DFT results

Task: estimate the ωB97X-D3(BJ) result for the gas-phase reaction Al(CH3)2Cl + H2O2 → Al(CH3)(OOH)Cl + CH4.
Answer: Al–C interatomic distance for the bond that reacts in the first reactant 1.94 Å, MBO of the reacting Al–C bond in reactant 1 1.10, Hirshfeld charge of Al in the first reactant 0.58 e, second reactant's reacting H–O bond length 0.97 Å and Mayer bond order of the reacting H-O bond in the second reactant 0.98

Q: What does ωB97X-D3(BJ) give for the entrance-channel complex of the gas-phase Al(C2H5)2(NH2) + NH3 → Al(C2H5)(NH2)2 + C2H6 protolysis (spin singlet)?
A: The r_Al–C (bond cleaved in the reaction) is 1.98 Å, the Al-C Mayer bond order (bond broken by the reaction) is 0.99, the r_H–N (bond cleaved in the reaction) is 1.02 Å, the H-N Mayer bond order (bond broken by the reaction) is 0.96, the Al-N bond distance (bond that forms during the reaction) is 2.08 Å and the Mayer bond index of the Al-N bond that the reaction creates is 0.48.

Task: estimate the ωB97X-D3(BJ) result for the product complex of the gas-phase ligand exchange TiCpCl3 + AlH3 → TiHCl3 + AlH2Cp (spin singlet).
Answer: Al-C bond distance (bond that forms during the reaction) 2.22 Å and Mayer bond index of the Al-C bond that the reaction creates 2.02

Q: What does ωB97X-D3(BJ) give for the transition state of the gas-phase ligand exchange MoCp2Cl2 + AlH3 → MoHCpCl2 + AlH2Cp (S = 1 pathway, step 1 of 2)?
A: The Al-C bond distance (bond that forms during the reaction) is 2.31 Å and the Mayer bond index of the Al-C bond that the reaction creates is 0.70.